Calculations on a Mn2TaB4(001) slab [Immm] with r2SCAN meta-GGA yield a surface energy per unit area of 2.19 J/m².

Calculations on a CuBa2O3(110) slab [Immm] with r2SCAN meta-GGA yield a surface energy per unit area of 0.56 J/m².

Calculations on an InBi2NaSe4(01-15) slab [R-3m] with r2SCAN+rVV10 yield a surface energy per unit area of 0.44 J/m².

With r2SCAN meta-GGA, we obtain for a Fe2CrP3(031) slab [Pnma] a surface energy per unit area of 1.56 J/m².

Calculations on the (011) surface of Ta3BN [Cmcm] with r2SCAN meta-GGA yield a surface energy per unit area of 3.01 J/m².

Calculations on an InScAg2Te4(100) slab [I-4] with r2SCAN meta-GGA yield a surface energy per unit area of 0.45 J/m².

Calculations on an AgMoAsS(010) slab [Pmn2_1] with r2SCAN+rVV10 yield a surface energy per unit area of 1.09 J/m².

With r2SCAN meta-GGA, we obtain for a ScLiO2(10-17) slab [R-3m] a surface energy per unit area of 0.99 J/m².